{"formula": "ZnIn2Se4", "sg": "P3m1", "case": "sheet, 1 layer", "xc": "rVV10", "cleavage energy [J/m²]": 0.5}
{"formula": "YSI", "sg": "#59", "case": "two-dimensional crystal, 1 layer", "xc": "HSE06+D3", "cleavage energy [J/m²]": 0.1}
{"formula": "ZrSe2", "sg": "#187", "case": "two-dimensional crystal, 2 layers", "xc": "r2SCAN+D3(BJ)", "cleavage energy [J/m²]": 0.3}
{"formula": "ZnBi2F12", "sg": "#2", "case": "two-dimensional crystal, 2 layers", "xc": "r2SCAN+D3(BJ)+SOC", "cleavage energy [J/m²]": 0.3}